Relaxed structures from a DFT study of interstitial B in BiSbTe3 (P2/m)

They can include metastable forms and reference structures, such as a clean host or a free molecule. Learned potentials proposed many of the starting structures, and made any amorphous part.

A periodic cell (BBi10Sb10Te30, charge -1), relaxed in DD-RSH-CAM:
51
Lattice="-7.5259 8.6777 0.0044 5.0161 4.3389 10.3884 2.5098 8.6777 -10.3928" pbc="T T T"
Bi -2.392 12.99 -8.414
Sb 1.538 10.1 -8.131
B 1.57 7.993 -7.312
Te 0.032 13.166 -6.678
Te -4.067 15.589 -6.599
Te -0.085 8.748 -5.996
Te 2.527 12.887 -3.853
Te -1.224 15.237 -3.771
Te -1.244 6.459 -3.727
Te 2.397 8.72 -3.676
Te -1.217 10.98 -3.728
Te -5.069 13.119 -3.659
Bi 5.06 12.971 -2.163
Sb 1.268 10.865 -2.096
Bi -2.461 17.345 -2.074
Bi -2.485 8.699 -2.034
Sb -6.274 10.862 -2.03
Bi -2.454 13.107 -1.973
Sb 1.323 15.174 -2.014
Sb 1.203 6.442 -1.932
Te 0.153 17.188 -0.275
Te 0.019 4.342 -0.051
Te -3.728 6.532 -0.017
Te 3.76 6.616 -0.008
Te 0.014 8.752 -0.019
Te -3.732 10.913 -0.032
Te 3.738 10.969 0.05
Te 0.072 13.076 0.055
Te 3.695 15.204 0.08
Sb 6.227 10.644 1.657
Sb -1.21 10.903 1.927
Sb -1.201 15.196 1.907
Bi 2.486 4.402 1.985
Sb -1.279 6.485 2.039
Bi -4.928 8.747 1.995
Bi 2.454 8.714 2.042
Bi 2.574 13.058 2.254
Te -2.391 8.715 3.646
Te 5.118 8.749 3.588
Te -2.412 13.087 3.613
Te 1.368 2.203 3.788
Te 1.202 6.509 3.763
Te 1.159 10.848 3.802
Te 1.2 15.284 3.762
Te 3.83 6.544 6.602
Te -0.034 8.636 6.625
Te -3.638 10.874 6.58
Te -0.054 13.076 6.665
Sb -1.2 10.825 8.314
Bi 2.506 8.648 8.367
Te -2.371 12.974 10.15

A periodic cell (BBi10Sb10Te30, charge +3), relaxed in HSE06:
51
Lattice="-7.5259 8.6777 0.0044 5.0161 4.3389 10.3884 2.5098 8.6777 -10.3928" pbc="T T T"
Sb 1.257 10.884 -8.436
Bi -2.512 13.072 -8.407
Te 0.121 13.039 -6.784
Te 0.083 8.683 -6.743
Te 3.696 10.867 -6.693
Te -3.82 15.24 -6.713
Te -1.226 6.461 -3.768
Te 2.442 8.684 -3.758
Te -1.222 10.862 -3.828
Te 2.47 13.067 -3.754
Te -1.185 15.233 -3.789
Te -5.129 13.092 -3.728
Sb 1.283 10.85 -2.151
Bi -2.471 13.025 -2.155
Sb 1.294 6.505 -2.12
Bi -2.517 8.644 -2.144
Sb -6.332 10.808 -2.13
Sb 1.266 15.174 -2.142
Bi 5.013 12.996 -2.019
Bi -2.495 17.368 -2.025
Te 3.746 10.871 -0.052
Te 0.004 4.397 0.047
Te -3.743 6.537 -0.049
Te 3.736 6.538 -0.018
Te -7.483 8.712 -0.041
Te -0.126 8.973 0.022
Te -3.428 10.867 0.047
Te -0.134 12.779 0.043
Te 3.74 15.171 0.019
Te -0.024 17.353 0.003
B -1.214 10.868 0.6
Sb -1.231 6.483 1.929
Bi 2.538 8.659 1.934
Sb 6.283 10.891 1.912
Bi 2.479 4.368 2.006
Bi -5.063 8.725 2.03
Bi 2.553 13.081 2.026
Sb -1.216 15.257 1.966
Sb -1.227 10.866 2.855
Te 5.125 8.703 3.58
Te 1.221 6.506 3.668
Te 1.209 15.248 3.698
Te -2.499 8.578 3.851
Te 1.363 10.84 3.921
Te -2.48 13.142 3.86
Te 3.832 6.526 6.665
Te -3.721 10.867 6.675
Te -0.117 13.022 6.676
Te -0.082 8.654 6.753
Bi 2.506 8.71 8.427
Sb -1.306 10.851 8.425

A periodic cell (BBi10Sb10Te30, charge +2, net moment 1 μB), relaxed in DD-RSH-CAM:
51
Lattice="-7.5259 8.6777 0.0044 5.0161 4.3389 10.3884 2.5098 8.6777 -10.3928" pbc="T T T"
Sb 1.227 10.784 -8.449
Bi -2.527 13.008 -8.339
Te 0.114 8.627 -6.767
Te 3.686 10.865 -6.689
Te -3.79 15.197 -6.653
Te -0.064 12.63 -6.547
Te -1.229 6.538 -3.808
Te 2.443 8.708 -3.753
Te -1.23 10.827 -3.766
Te -1.2 15.202 -3.777
Te -5.107 13.043 -3.731
Te 2.423 12.972 -3.666
Sb 1.256 6.511 -2.099
Bi -2.505 8.674 -2.066
Sb -6.257 10.837 -2.076
Sb 1.258 10.832 -2.123
Bi -2.501 13.031 -2.042
Bi 5.02 13.037 -1.962
Sb 1.205 15.174 -1.98
Bi -2.509 17.326 -2.025
Te 3.737 6.526 -0.05
Te 0.054 17.371 -0.086
Te -7.486 8.674 -0.015
Te 3.761 10.83 0.001
Te -3.764 10.89 -0.009
Te 0.004 13.06 -0.032
Te 3.758 15.214 -0.04
Te -0.154 4.634 0.128
Te -0.16 8.432 0.143
Te -3.434 6.504 0.162
B -1.226 6.523 0.804
Sb 6.302 10.861 1.949
Sb -1.242 15.227 1.931
Bi 2.502 4.353 1.982
Bi -5.031 8.727 2.036
Bi 2.546 8.723 2.043
Sb -1.24 10.931 1.969
Bi 2.486 13.05 1.992
Sb -1.292 6.512 3.084
Te -2.399 13.065 3.619
Te 5.126 8.701 3.659
Te 1.216 10.898 3.728
Te 1.155 15.2 3.711
Te 1.446 6.523 3.922
Te -2.498 9.02 3.851
Te 3.809 6.494 6.635
Te -0.101 8.691 6.65
Te -3.721 10.877 6.665
Te -0.106 13.113 6.677
Bi 2.482 8.663 8.267
Sb -1.331 10.828 8.285

A periodic cell (BBi10Sb10Te30, charge +3), relaxed in r2SCAN+rVV10:
51
Lattice="-7.5259 8.6777 0.0044 5.0161 4.3389 10.3884 2.5098 8.6777 -10.3928" pbc="T T T"
Sb 1.265 10.874 -8.433
Bi -2.511 13.068 -8.393
Te 0.117 13.025 -6.766
Te 0.084 8.68 -6.719
Te 3.713 10.869 -6.658
Te -3.813 15.234 -6.686
Te -1.229 6.467 -3.787
Te 2.451 8.688 -3.78
Te -1.233 10.857 -3.85
Te -5.114 13.095 -3.756
Te 2.476 13.066 -3.785
Te -1.207 15.237 -3.817
Sb 1.289 10.855 -2.159
Bi -2.479 13.024 -2.158
Sb 1.3 6.508 -2.117
Bi -2.515 8.646 -2.147
Sb -6.334 10.82 -2.135
Sb 1.265 15.176 -2.147
Bi 5.017 13 -2.034
Bi -2.497 17.368 -2.039
Te 3.75 10.871 -0.055
Te 0.009 4.389 0.035
Te -3.752 6.54 -0.048
Te 3.741 6.534 -0.024
Te -7.48 8.719 -0.042
Te -0.121 8.964 0.024
Te -3.447 10.866 0.044
Te -0.123 12.791 0.043
Te 3.735 15.169 0.013
Te -0.02 17.348 0.001
B -1.217 10.871 0.598
Sb -1.241 6.494 1.939
Bi 2.532 8.672 1.946
Sb 6.288 10.891 1.916
Bi 2.486 4.37 2.017
Bi -5.052 8.723 2.041
Bi 2.546 13.067 2.042
Sb -1.222 15.243 1.973
Sb -1.232 10.864 2.869
Te 5.118 8.706 3.604
Te 1.225 6.516 3.692
Te 1.218 15.241 3.732
Te -2.51 8.55 3.879
Te 1.383 10.835 3.95
Te -2.495 13.165 3.878
Te 3.813 6.532 6.632
Te -3.733 10.863 6.634
Te -0.077 8.664 6.727
Te -0.106 13.021 6.661
Bi 2.506 8.707 8.419
Sb -1.309 10.85 8.42
